First-principles data

Calculations on AlCuPt2 [Fm-3m, #225] with RPA@r2SCAN yield an energy relative to the P4/mmm structure of 30.83 meV/atom. With HISS, we obtain for Ta3Ru [Pm-3n] (remark: doubtful: it includes the strain energy of another functional's geometry) an energy relative to the P4/mmm structure of 89.37 meV/atom. Calculations on ordered Sr0.5Ca0.5Te [R-3m, #166] with DFT (PBEsol) yield an energy relative to the P4/mmm structure of -15.02 meV/atom. With HSE06 hybrid DFT, we obtain for B2 TiAl [Pm-3m] (remark: doubtful: it includes the strain energy of another functional's geometry) an energy relative to the P4/mmm structure of 138.5 meV/atom. Calculations on RhPt [R-3m] with DFT (PBEsol) (remark: doubtful) yield an energy relative to the P4/mmm structure of 9.83 meV/atom. Calculations on Sr2SSe [R-3m] with r2SCAN meta-GGA yield an energy relative to the P4/mmm structure of -8.14 meV/atom. Calculations on RuNb3 [Pm-3n, #223] with HISS (remark: doubtful: it includes the strain energy of another functional's geometry) yield an energy relative to the P4/mmm structure of 38.34 meV/atom. Calculations on GaTi [Pnma, #62] with DFT (PBEsol) yield an energy relative to the P4/mmm structure of 48.47 meV/atom. Calculations on PtTa [Cmcm, #63] with DFT-LDA (remark: doubtful: it includes the strain energy of another functional's geometry) yield an energy relative to the P4/mmm structure of 111.5 meV/atom. Calculations on hexagonal magnesium boron nitride with r2SCAN meta-GGA yield an energy relative to the P4/mmm structure of -49.24 meV/atom. With optB88-vdW, we obtain for Ti2Ru [Cmcm] (remark: doubtful: it includes the strain energy of another functional's geometry) an energy relative to the P4/mmm structure of -28.83 meV/atom. Calculations on Au3Ni [P6_3/mmc, #194] with EAM (force field) yield an energy relative to the P4/mmm structure of -0.12 meV/atom. With RPA@r2SCAN, we obtain for RhNiAl2 [Fm-3m] (remark: doubtful: it includes the strain energy of another functional's geometry) an energy relative to the P4/mmm structure of 46.22 meV/atom. With LDA (VWN), we obtain for PdAu2In [F-43m] (remark: doubtful: it includes the strain energy of another functional's geometry) an energy relative to the P4/mmm structure of 34.01 meV/atom. Calculations on ordered SrSe0.5Te0.5 [R-3m, #166] with DFT-LDA yield an energy relative to the P4/mmm structure of -26.83 meV/atom. Calculations on ordered Ta0.5Nb0.5Mo [F-43m, #216] with DFT (PBEsol) yield an energy relative to the P4/mmm structure of 68.16 meV/atom, a Poisson's ratio (Hill average) of 0.350, a longitudinal speed of sound in a polycrystal of 5.406 km/s, a transverse speed of sound in a polycrystal of 2.599 km/s and an elastic Debye temperature of 343.2 K.